Calculated properties

formula	case	functional	result
bimolecular gas-phase exchange GaF3 + AlH3 → GaHF2 + AlH2F	-	ωB97X-D3(BJ)	Ga-F distance (reacting bond in the first reactant) 1.73 Å; Ga-F Mayer bond order (reacting bond in the first reactant) 1.06; Hirshfeld charge on the Ga in the first reactant 0.83 e; Al-H distance (reacting bond in the second reactant) 1.59 Å; Al-H Mayer bond order (reacting bond in the second reactant) 0.95; Hirshfeld charge on the Al in the second reactant 0.49 e
GaHF2···SiHCl2F product complex formed by gas-phase ligand exchange between GaF3 and SiH2Cl2	singlet	ωB97X-D3(BJ)	Ga-F distance (bond that the reaction breaks) 2.19 Å; Ga-F Mayer bond order (bond that the reaction breaks) 0.19; Si-H distance (bond that the reaction breaks) 4.41 Å; Si-H Mayer bond order (bond that the reaction breaks) 0.00; Ga-H distance (bond that the reaction forms) 1.54 Å; Ga-H Mayer bond order (bond that the reaction forms) 0.97
reaction of GaF3 with HCl to form GaClF2 and HF in the gas phase	-	ωB97X-D3(BJ)	Ga-F distance (reacting bond in the first reactant) 1.73 Å; Ga-F Mayer bond order (reacting bond in the first reactant) 1.06; Hirshfeld charge on the Ga in the first reactant 0.83 e; H-Cl distance (reacting bond in the second reactant) 1.28 Å; H-Cl Mayer bond order (reacting bond in the second reactant) 0.99
gaseous GaFBr2	name: dibromofluorogallium	ωB97X-D3(BJ)	Ga-F distance 1.741 Å; Ga-Br distance (center to ligand) 2.241 Å; Br-Ga-Br angle 124 degrees; Br-Ga-F angle 118 degrees
gaseous GaF2(OH)	name: difluoro(hydroxo)gallium	ωB97X-D3(BJ)	Ga-F distance (center to ligand) 1.733 Å; Ga-O distance 1.759 Å; F-Ga-F angle 117 degrees; smallest F-Ga-O angle 121 degrees; largest F-Ga-O angle 122 degrees
product complex for the gas-phase protonolysis reaction GaF3 + HI → GaF2I + HF	singlet	ωB97X-D3(BJ)	Ga-F distance (bond that the reaction breaks) 2.17 Å; Ga-F Mayer bond order (bond that the reaction breaks) 0.28; H-I distance (bond that the reaction breaks) 4.07 Å; H-I Mayer bond order (bond that the reaction breaks) 0.00; Ga-I distance (bond that the reaction forms) 2.42 Å; Ga-I Mayer bond order (bond that the reaction forms) 1.19
the gas-phase insertion GaF3 + SiH2 → Ga(SiH2F)F2	-	ωB97X-D3(BJ)	Ga-F distance (broken bond, in the product) 3.27 Å; Ga-F Mayer bond order (broken bond, in the product) 0.00; Ga-Si distance (new bond in the product) 2.39 Å; Ga-Si Mayer bond order (new bond in the product) 0.94; Si-F distance (new bond in the product) 1.60 Å; Si-F Mayer bond order (new bond in the product) 1.09
association complex formed by GaF3 and Si2H6 in the gas phase before they exchange ligands to yield GaHF2 and SiH3SiH2F	singlet	ωB97X-D3(BJ)	Ga-F distance (bond that the reaction breaks) 1.75 Å; Ga-F Mayer bond order (bond that the reaction breaks) 0.96; Si-H distance (bond that the reaction breaks) 1.54 Å; Si-H Mayer bond order (bond that the reaction breaks) 0.69; Ga-H distance (bond that the reaction forms) 1.86 Å; Ga-H Mayer bond order (bond that the reaction forms) 0.24